Simulation summary

Mn12Ge4N3 (space group P4/m) was studied in r2SCAN meta-GGA, where its density equals 6.68 g/cm³, its energy above competing phases equals 10 meV/atom, its cohesive energy equals 3.95 eV/atom and its states at Fermi level equals 0.41 per eV per atom. Within r²SCAN+D4, monoclinic C<sub>2</sub>N<sub>4</sub>Se<sub>2</sub> (space group C2/m, #12) is found to have a density of 3.05 g/cm³ and an energy above competing phases of 512 meV/atom.